{"formula": "(010)-oriented β-Ga₂O₃ with a hydroxylated surface (terminal OH: 5.8 × 10¹⁴ cm⁻², bridging OH: 5.8 × 10¹⁴ cm⁻²)", "case": "C atom (in C4H10GaO; bonded to 3 H and C; one of 2 alike) of the adsorbed product of the step O-GaEt2* + N2O → O-GaEt(OEt)* + N2 (earlier: GaEt3 binds at O-H and loses Et as C2H6), θ = 0.73 nm⁻²", "xc": "r2SCAN on r2SCAN+rVV10 geometries", "remark": "the product may have lower forms", "net Bader charge of the carbon atom in the ground state [e]": 0.02, "Q_Bader of C (final state, incl. core-hole charge) [e]": -1.13, "ΔN_Bader of the adsorbate (core-hole state minus ground state, overestimates charge transfer)": 0.14, "range of initial-state C 1s core-level shifts among like atoms (max − min) [eV]": 0.22}
{"formula": "4H-silicon carbide", "case": "F at the C position neighboring Ga at the Si position, 4H, q = 0, Si site with 4 C at 1.89–1.90 Å and C site with 4 Si at 1.89 Å", "xc": "r2SCAN meta-GGA", "mean Bader charge per atom for 2 C atoms lying 2.2 Å from the defect center [e]": -2.52, "QTAIM charge of a single Si atom 2.6 Å away from the defect centre [e]": 2.89, "QTAIM charge of a single C atom 2.7 Å away from the defect centre [e]": -2.50, "mean Bader charge per atom for 2 Si atoms lying 2.7 Å from the defect center [e]": 2.08, "QTAIM charge of a single Si atom 2.9 Å away from the defect centre [e]": 2.79, "mean Bader charge per atom for 2 C atoms lying 3.1 Å from the defect center [e]": -2.79}
{"formula": "OH-terminated amorphous HfO₂ (6.7 OH nm⁻²)", "case": "C atom (bonded to 3 H and N) of intact adsorbed HNEtMe, θ = 0.84 nm⁻²", "xc": "r2SCAN on r2SCAN+rVV10 geometries", "remark": "one small patch, and a learned potential made the glass", "net Bader charge of the carbon atom in the ground state [e]": 0.35, "Q_Bader of C (final state, incl. core-hole charge) [e]": -0.77, "ΔN_Bader of the adsorbate (core-hole state minus ground state, overestimates charge transfer)": 0.12}
{"formula": "bare Al(111) slab", "case": "C atom (in CO; bonded to O, and to Al of the surface) of the adsorbed product of the step CCTBA → CO* + C11H10Co2O5* (CCTBA dissociates at its Co-C bond), θ = 0.91 nm⁻²", "xc": "r2SCAN on r2SCAN+rVV10 geometries", "remark": "the product may have lower forms", "net Bader charge of the carbon atom in the ground state [e]": 0.63, "Q_Bader of C (final state, incl. core-hole charge) [e]": -0.04, "ΔN_Bader of the adsorbate (core-hole state minus ground state, overestimates charge transfer)": 1.11}
{"formula": "hexagonal La₂O₃(0001) hydroxylated to 10.0 OH groups/nm²", "case": "C atom (bonded to 3 H and C; one of 2 alike) of intact adsorbed iPrOH, θ = 0.83 nm⁻²", "xc": "r2SCAN on r2SCAN+rVV10 geometries", "remark": "one of several forms of this termination; the surface is metastable, as it has a lower form; a little less sure, as it converged slowly", "Q_Bader of C (final state, incl. core-hole charge) [e]": -1.10, "ΔN_Bader of the adsorbate (core-hole state minus ground state, overestimates charge transfer)": 0.10}
{"formula": "F/Si(100)-(2×1) (1 ML, one F per dimer atom)", "case": "C atom (bonded to 3 H and Al; one of 2 alike) of intact adsorbed AlMe2Cl, θ = 0.85 nm⁻²", "xc": "r2SCAN on r2SCAN+rVV10 geometries", "remark": "at best metastable, as a reacted form is lower", "net Bader charge of the carbon atom in the ground state [e]": -0.74, "Q_Bader of C (final state, incl. core-hole charge) [e]": -1.39, "ΔN_Bader of the adsorbate (core-hole state minus ground state, overestimates charge transfer)": 0.09, "range of initial-state C 1s core-level shifts among like atoms (max − min) [eV]": 0.16}
{"formula": "chlorine-passivated α-Al₂O₃(0001), 5.1 terminal Cl + 5.1 bridging OH per nm²", "case": "C atom (in C4H10AlO; bonded to 3 H and Al) of the adsorbed product of the step O-H* + AlMe2(OiPr) → O-AlMe(OiPr)* + CH4, θ = 0.73 nm⁻²", "xc": "r2SCAN on r2SCAN+rVV10 geometries", "remark": "the product may have lower forms", "net Bader charge of the carbon atom in the ground state [e]": -0.78, "Q_Bader of C (final state, incl. core-hole charge) [e]": -1.42, "ΔN_Bader of the adsorbate (core-hole state minus ground state, overestimates charge transfer)": 0.15}
{"formula": "OH-terminated amorphous SiO₂ (4.1 OH nm⁻²)", "case": "C atom (in C4H10AlO; bonded to H, O and 2 C) of the adsorbed product of the step O-H* + AlMe2(OiPr) → O-AlMe(OiPr)* + CH4, θ = 0.69 nm⁻²", "xc": "r2SCAN on r2SCAN+rVV10 geometries", "remark": "one small patch, and a learned potential made the glass; the surface is metastable, as it has a lower form; the product may have lower forms", "net Bader charge of the carbon atom in the ground state [e]": 0.49, "Q_Bader of C (final state, incl. core-hole charge) [e]": -0.59, "ΔN_Bader of the adsorbate (core-hole state minus ground state, overestimates charge transfer)": 0.08}
{"formula": "Si0.5Ge0.5(100), with OH on each dimer's Si and H on its Ge, on alternate sides of the row", "case": "C atom (in CO; bonded to O, and to Si and Ge of the surface) of reacted CO (inserted into a surface Ge-Si bond), coverage 0.82 per nm²", "xc": "r2SCAN on r2SCAN+rVV10 geometries", "remark": "one random arrangement of the alloy; other products may be lower", "net Bader charge of the carbon atom in the ground state [e]": 0.11}
{"formula": "bare Co(0001) slab", "case": "C atom (bonded to H and 2 C, and to 2 Co of the surface; one of 2 alike) of intact adsorbed thiophene, θ = 1.19 nm⁻²", "xc": "r2SCAN on r2SCAN+rVV10 geometries", "remark": "at best metastable, as a reacted form is lower", "net Bader charge of the carbon atom in the ground state [e]": -0.15, "Q_Bader of C (final state, incl. core-hole charge) [e]": -1.21, "ΔN_Bader of the adsorbate (core-hole state minus ground state, overestimates charge transfer)": 0.84}
{"formula": "TiN(111) slab capped by a complete layer of NH in place of the next N plane", "case": "C atom (in C4H12NSi; bonded to 2 H, N and C; one of 2 alike) of the adsorbed product of the step N-H* + SiH2(NEt2)2 → N-SiH2(NEt2)* + HNEt2, θ = 1.08 nm⁻²", "xc": "r2SCAN on r2SCAN+rVV10 geometries", "remark": "an idealized termination; the product may have lower forms; the hole is probably overscreened in this small cell", "Q_Bader of C (final state, incl. core-hole charge) [e]": -0.76, "ΔN_Bader of the adsorbate (core-hole state minus ground state, overestimates charge transfer)": 0.49}
{"formula": "zinc-blende ZnS(110) at 1 ML H₂S (one per top Zn), a third of it split into SH and H", "case": "C atom (in C5H16NSi, which has no bond to the surface; bonded to 3 H and N; one of 2 alike) of reacted SiMe3(NMe2) (turned into C5H16NSi (with H from the slab, with no bond to the surface)), θ = 0.82 nm⁻²", "xc": "r2SCAN on r2SCAN+rVV10 geometries", "remark": "the surface is metastable, as it has a lower form; other products may be lower", "net Bader charge of the carbon atom in the ground state [e]": 0.31, "Q_Bader of C (final state, incl. core-hole charge) [e]": -0.78, "ΔN_Bader of the adsorbate (core-hole state minus ground state, overestimates charge transfer)": 0.13, "range of initial-state C 1s core-level shifts among like atoms (max − min) [eV]": 0.10}
{"formula": "bare Cu(111)", "case": "C atom (bonded to 3 H and N; one of 8 alike) of intact adsorbed Ti(NMe2)4, coverage 0.67 per nm²", "xc": "r2SCAN on r2SCAN+rVV10 geometries", "net Bader charge of the carbon atom in the ground state [e]": 0.34, "Q_Bader of C (final state, incl. core-hole charge) [e]": -0.77, "ΔN_Bader of the adsorbate (core-hole state minus ground state, overestimates charge transfer)": 0.48, "range of initial-state C 1s core-level shifts among like atoms (max − min) [eV]": 0.15}
{"formula": "pristine InP(110)", "case": "C atom (in C2H6In; bonded to 3 H and In; C-In 2.17 Å) of reacted InMe3 (split into C2H6In (on In and P) and CH3 (on P)), θ = 0.68 nm⁻²", "xc": "r2SCAN on r2SCAN+rVV10 geometries", "remark": "other products may be lower", "net Bader charge of the carbon atom in the ground state [e]": -0.36, "Q_Bader of C (final state, incl. core-hole charge) [e]": -1.17, "ΔN_Bader of the adsorbate (core-hole state minus ground state, overestimates charge transfer)": 0.39}
{"formula": "bare W(110) slab", "case": "C atom (bonded to 2 H, O and C; one of 4 alike) of intact adsorbed Si(OEt)4, θ = 0.88 nm⁻²", "xc": "r2SCAN on r2SCAN+rVV10 geometries", "remark": "partly dissociated, with a bond stretched by over 18%; at best metastable, as a reacted form is lower", "net Bader charge of the carbon atom in the ground state [e]": 0.50, "Q_Bader of C (final state, incl. core-hole charge) [e]": -0.63, "ΔN_Bader of the adsorbate (core-hole state minus ground state, overestimates charge transfer)": 0.55, "range of initial-state C 1s core-level shifts among like atoms (max − min) [eV]": 0.23}
{"formula": "clean β-Si₃N₄(0001) surface", "case": "C atom (bonded to 3 H and C; 3.5 Å above the adsorbate-free surface's top heavy atom; one of 3 alike) of intact adsorbed Si(OEt)4, θ = 0.67 nm⁻²", "xc": "r2SCAN on r2SCAN+rVV10 geometries", "remark": "the surface is metastable, as it has a lower form; partly dissociated, with a bond stretched by over 18%", "net Bader charge of the carbon atom in the ground state [e]": 0.05, "Q_Bader of C (final state, incl. core-hole charge) [e]": -1.09, "ΔN_Bader of the adsorbate (core-hole state minus ground state, overestimates charge transfer)": 0.10, "range of initial-state C 1s core-level shifts among like atoms (max − min) [eV]": 0.17}